First-principles data

Formula & System & Theory & Remark & Result \\
\hline
gas-phase ion-pair formation e⁻ + CH2FCN → CH2FC⁻ (as loosely held pieces) + N⁺ + e⁻ & parent molecule: fluoroacetonitrile & CCSD(T)//ωB97X-D3(BJ) & not checked against measurements & thermochemical reaction threshold ΔE(0 K) 18.71 eV \\
NH$_2$/NH-terminated β-Si$_3$N$_4$(0001) with 6.0 NH$_2$ nm⁻² and 6.0 NH nm⁻² & surface N atom (bonded to 2 H and Si, and to Hf of the adsorbate; donating an H bond to N; level with the adsorbate-free surface's top heavy atom) beside the adsorbed product of the step Hf-N-H* + SiH2I2 → Hf-N-SiH2I* + HI (earlier: HfCl4 binds at N-H and loses Cl as HCl, then NH3 replaces the grafted group's Cl with NH2, releasing HCl (three times)), coverage 0.67 × 10¹⁴ cm⁻² & r2SCAN+rVV10 & the product may have lower forms & smallest bond length d(N–H) 1.01 angstrom; max. N-H bond distance 1.02 angstrom; bond length d(N-Si) 1.73 angstrom; N–Hf bond length to the adsorbate 2.76 angstrom; H···A contact length of the donated hydrogen bond (A = N) 2.14 angstrom \\
non-crystalline In-Ga oxide of metal composition In:Ga = 1:1 & Ga atom (bonded to 5 O; 2.52 Å from the defect) at interstitial H (charge +1; as a hydroxyl; nearest metals Ga at 2.4 Å, Ga at 2.5 Å, In at 2.5 Å, In at 2.6 Å and Ga at 3.1 Å) & r²SCAN & not checked against measurements; a learned potential made the glass; without the cell's charged background, about 0.2 eV higher per unit of positive charge; with the core hole its sign may differ & initial-state Ga 1s binding energy relative to the average for gallium in the defect-free film 0.13 eV; initial-state Ga 1s core-level shift (CLS) from the same atom's binding energy in the pristine structure 0.17 eV \\
cyclo[C(C(CH$_3$)$_2$)CHCHC(CH$_3$)(O)CHCH]_ad → cyclo[C(C(CH$_2$)(CH$_3$))CHCHC(CH$_3$)(O)CHCH]_ad + H_ad on the (10$\bar{1}$1) surface of Ru & - & harmonic transition-state theory on optB88-vdW//rev-vdW-DF2 & the same calculation in rev-vdW-DF2 missed its lab check on barriers & decadic logarithm of the forward rate coefficient in s⁻¹ at 200 °C 9.1; decadic logarithm of the forward rate coefficient in s⁻¹ at 300 °C 9.8; decadic logarithm of the forward rate coefficient in s⁻¹ at 400 °C 10.3; log₁₀(k_−1/s⁻¹), reverse step, per site with θ = 1 for each reacting adsorbate, T = 300 °C 5.1 \\
Pca2₁ HfO$_2$ with In on 12.5% and Ta on 12.5% of the cation sites & stress-free, one Hf$_{24}$In$_4$Ta$_4$O$_{64}$ SQS, most favourable unconstrained ferroelectric reversal path identified in a cell of 32 f.u. & HSE06 on r2SCAN+rVV10 geometries & not checked against measurements; the saddle is unconfirmed & energy barrier for polarization reversal 10.9 meV per formula unit \\
non-crystalline Ga-Zn oxide of metal composition Ga:Zn = 1:1 & Zn atom (bonded to 4 O; 2.59 Å from the defect) at interstitial H (charge -1; as a hydroxyl; nearest metals Ga at 2.5 Å, Ga at 2.5 Å, Zn at 2.5 Å, Zn at 2.6 Å and Zn at 2.8 Å) & LAK on r2SCAN geometries & such values missed their lab check; a learned potential made the glass; metals trap two of the electrons, and in HSE06 such forms are almost never as stable as charge +1 & electric quadrupole interaction constant C_Q(⁶⁷Zn) 24.8 MHz \\
monoclinic zirconium(IV) oxide & interstitial H atom adjacent to an O vacancy, charge -1, at a 4-fold site of O, C1 symmetry, local vibrational mode: the 2nd highest of 2 & PBEsol at r2SCAN's lattice & the structure may be metastable in r2SCAN & harmonic vibrational frequency (72-site supercell, single k-point) 1058 cm^-1 \\
Zr adatom on Al-terminated D023 Al3Zr(112) & bulk-truncated surface, most stable termination & RPBE + transition-state theory with r2SCAN vibrations & the same calculation in r2SCAN missed its lab check on pure metals' adatoms; a lower path may exist; uses lower magnetic states in which it wasn't relaxed & log10 of the surface-defect hopping diffusivity in cm²/s at 300 °C, transverse to [$\bar{1}$10] -15.8; log10 of the surface diffusion coefficient for mass transport times layer thickness, δD_s in cm³/s, at 100 °C across [$\bar{1}$10] for the stoichiometric crystal -54.6; log10 of the surface diffusion coefficient for mass transport times layer thickness, δD_s in cm³/s, at 300 °C across [$\bar{1}$10] for the stoichiometric crystal -38.4; log10 of the surface diffusion coefficient for mass transport times layer thickness, δD_s in cm³/s, at 400 °C across [$\bar{1}$10] for the stoichiometric crystal -33.9 \\
face-centered cubic iridium & Nb–vacancy pair moving on the Ir sublattice, path: the lowest for long-range travel & RPBE & - & activation energy for migration 2.44 eV \\
In-Ga-Zn oxide (amorphous, 5:1:3 metal atomic ratio) & O atom (bonded to 2 In, 1 Ga and 1 Zn; 2.83 Å from the defect) at interstitial H (charge -1; as a hydroxyl; nearest metals Ga at 2.4 Å, In at 2.4 Å, In at 2.7 Å, Ga at 2.9 Å and In at 2.9 Å) & r²SCAN & not checked against measurements; a learned potential made the glass; the structure isn't a minimum in HSE06; metals trap two of the electrons, and in HSE06 such forms are almost never as stable as charge +1; includes a lasting rearrangement of the glass; without the cell's charged background, about 0.2 eV higher per unit of positive charge; with the core hole its sign may differ & initial-state O 1s binding energy relative to the average for oxygen in the defect-free film 0.16 eV; initial-state O 1s core-level shift (CLS) from the same atom's binding energy in the pristine structure -0.02 eV \\
CHCHCHCHCCHC* + O* → CCHCHCHCCHC* + OH* on Rh(111) & - & RPBE//rev-vdW-DF2 & - & activation barrier from reactants adsorbed at infinite separation 1.49 eV \\
reaction Mo(CH2CHCH2)Cp(CO)2* → Mo(cyclo[CCHCHCHCH])(CH2CHCH2)(CO)2* + H* on Mo(111) & - & optB88-vdW//rev-vdW-DF2 & this method puts whole depositions too far uphill & reaction energy with each species adsorbed separately -1.10 eV \\
superlattice of alternating rutile TiO$_2$ and GeO$_2$ layers in the (100) orientation & alternating layers 3 and 3 cation planes thick, mechanically free & HSE06 on r2SCAN+rVV10 geometries & not checked against measurements & ΔE relative to 0.5 TiO$_2$ (rutile) + 0.5 GeO$_2$ (rutile) 17.9 meV per formula unit \\
amorphous InGaZnO4 of low density (4.75 g/cm³) & O atom (bonded to 2 Ga and 1 Zn; 3.67 Å from the defect) at interstitial H (charge +1; as a hydroxyl; nearest metals Ga at 2.4 Å, In at 2.6 Å, Zn at 2.8 Å, Ga at 3.2 Å and Zn at 3.3 Å) & r²SCAN & not checked against measurements; a learned potential made the glass; without the cell's charged background, about 0.2 eV higher per unit of positive charge; with the core hole its sign may differ & initial-state O 1s binding energy relative to the average for oxygen in the defect-free film 0.11 eV; initial-state O 1s core-level shift (CLS) from the same atom's binding energy in the pristine structure 0.38 eV \\
monolayer of MoS2, then modified (added O: 5.7 per nm²) & recoil ejection of MoO6S from the surface, MoO$_6$S recoiling as a unit along the outward normal, bound to the surface by 1 Mo–O bond, its Mo initially 2.66 Å below the uppermost atom, 1.40 nm² supercell at 0 K & HSE06 on r2SCAN geometries & not checked against measurements & unrelaxed removal energy of neutral MoO$_6$S (all atoms fixed) 2.77 eV \\
Pd on Ta's site in amorphous Ta4N5 & mean over sites & RPBE on r2SCAN geometries & not checked against measurements; a learned potential made the glass; some hops differ from the host atom's; sites were chosen for an easy hop of the host's atom & binding energy of the solute–V_Ta pair at neighbouring sites (positive = bound) -0.56 eV \\